r2SCAN+rVV10 run on HgAu2SiTeSe3(20-1) slab (Cm, monoclinic) (remark: may be polar) finished: surface energy = 0.4 J/m2